First-principles data

Cd₂Pb₂AsP₂Sb (space group C2)
functional: HSE
calculated VBM–CBM gap: 0.00 eV

Ti₄ZrN₄ (space group I4/m)
functional: TM
calculated VBM–CBM gap: 0.00 eV

InGaY4P6 (space group Cm)
functional: GGA-PBEsol
formation energy from the elements: -0.86 eV/atom

TiNbRu₆ (space group P4/mmm)
functional: r2SCAN+SOC
calculated VBM–CBM gap: 0.00 eV

MgSbS₂Cl (space group C2/m)
functional: HSE
calculated VBM–CBM gap: 2.72 eV

Ag₂CdGeTe₄ (space group I-42m)
functional: r²SCAN
wavenumber of the lowest-lying optical phonon at the Brillouin zone centre (negative if imaginary): 27.38 1/cm

SrNiSeO₆ (space group P312), on the lattice of SrNiTeO6
functional: r2SCAN+rVV10
calculated VBM–CBM gap: 1.41 eV

ScAlN2 (space group Cmmm)
functional: r²SCAN
Debye temperature from elastic constants: 981.2 K